Simulation summary

HSE06 on r2SCAN geometries gives an In atom (bonded to 6 O; 2.74 Å from the defect) at interstitial H (charge -1; as a hydroxyl; nearest metals In at 2.6 Å, In at 2.7 Å, In at 2.9 Å, In at 2.9 Å and Ga at 3.2 Å) in amorphous In-Ga-Zn oxide (In:Ga:Zn = 3:2:1) (remark: such values missed their lab check, which had only other elements; a learned potential made the glass; it may ionize in a larger cell; metals trap two of the electrons, and in HSE06 such forms are almost never as stable as charge +1; the sign means little, as η is near 1) a quadrupole coupling constant C_Q of ¹¹⁵In of 87 MHz.
r2SCAN gives an O atom (bonded to 1 In and 2 Ga at 1.86 to 2.09 Å) in amorphous 1:4:1 indium-gallium-zinc oxide (defect-free quenched configuration #2) (remark: such values missed their lab check; a learned potential made the glass) a ¹⁷O NMR quadrupolar coupling parameter C_Q of 5.12 MHz and a quadrupolar asymmetry parameter η_Q of 0.37.
r2SCAN predicts that the Σ21 (111) twist grain boundary in fcc Au has a largest cavity radius, center to nearest nucleus of 2.13 Å.
HSE06 gives a normal Si-Si bond in the near-interface region of SiO2 on (001)-oriented Si (model 3) (in the silicon, 1.6 Å away from interface 1) (remark: one site in one model; one charge is only metastable; this method missed its lab check) a (+2/+1) charge transition level above the Si VBM of -0.11 eV, a (+2/0) charge transition level above the Si VBM of -0.56 eV and a (+1/0) charge transition level above the Si VBM of -1.00 eV.
r2SCAN gives an ordered alloy with boron at a site fraction x = 1/8 on the silicon sublattice of Si in Fd-3m (P-43m Si7B cell, zero net charge, (111)[11-2] shear deformation with all other strains free to relax) a relative volume change at 21% shear strain of -1.3 %, a relative volume change at 24.5% shear strain of -1.8 %, a relative volume change at 28% shear strain of -2.5 %, a relative volume change at 31.5% shear strain of -3.2 %, a relative volume change at 35% shear strain of -4.1 % and a relative volume change at 36.8% shear strain of -4.6 %.
ωB97X-D3(BJ) gives an intermediate in the gas-phase reaction RhCl(CO)2 + Si2H6 → Rh(SiH3)(CO)2 + SiH3Cl (singlet, whose only reacting bonds are the old Rh-Cl and the new Rh-Si, off the path) a Si–Cl separation for the bond created by the reaction of 4.42 Å and a Mayer bond index of the Si-Cl bond that the reaction creates of 0.04.
HSE06 on r2SCAN+rVV10 geometries gives Ga,Ta co-doped antipolar orthorhombic Pbca Hf0.5Zr0.5O2 with 3.12% Ga and 3.12% Ta on the cation sites (no applied stress, one SQS realization with cell contents Hf15Zr15GaTaO64) (remark: not checked against measurements) a total energy difference with respect to the polar Pca2_1 polymorph of -4.4 meV per formula unit.
ωB97M-V/C-PCM//B3LYP-D4 predicts that the scission by HF(aq) with CH3COOH(aq) of the Si–N bond in the Si(NH2)2F-NHSiH3 cluster model of SiN_x (extra explicit H2O: 3, etchant: 1 mol/L, preassociated, mechanism: associative) (remark: this method missed its lab check; in ωB97M-V/SMD it lies below a neighboring minimum, so is no barrier from that side) has a G_rel of the 1st TS (forming Si–F bond, 25 °C, zero at separated reactants) of 13.4 kJ/mol, a relative Gibbs energy of TS2 (hydrogen transfer, 25 °C, separated reactants as zero) of -49.1 kJ/mol and a G_rel of the 4th TS (H transfer, 25 °C, zero at separated reactants) of -77.9 kJ/mol.